O at the Σ9 (221)[1-10] symmetric tilt grain boundary in bcc W, interstitial, 1.11 solute atoms per nm²
functional: LAK + Landauer transport
remark: the same calculation in r2SCAN missed its lab check on pure metals' clean boundaries; may not be converged
solute contribution to the specific grain boundary resistance: -0.040 fΩ m²
areal resistance: 2.13 fΩ m²
electron reflection coefficient R (mean): 60.7 %
conductance per area from the Landauer formula: 0.2845 ×10¹⁵ S/m²